{"compound": "SrAuBi", "space_group": "F-43m", "system": "neutral Au vacancy, 24-atom cell", "method": "AM05", "DOS near E_F (about ±0.4 eV) [states/eV per atom]": 0.219}
{"compound": "tetragonal Sr₂Cu", "space_group": "I4/mmm", "system": "(1 0 1) surface, 11.0 Å thick film", "method": "LDA", "workfunction [eV]": 2.75}
{"compound": "Cu2CdSiS4", "space_group": "Pmn21", "measured": "band gap 2.45 eV (orthorhombic)", "method": "DD-RSH-CAM", "computed largest eigenvalue gap in the neighborhood of the Fermi level [eV]": 3.018, "computed energy separation between the highest filled and lowest empty states [eV]": 3.018}
{"compound": "rhombohedral Ni₃AuSb₈", "space_group": "R3̄", "system": "(0001) surface, 10.9 Å thick film", "method": "PET-OMat-S (machine-learned potential)", "surface formation energy [J/m^2]": 0.87}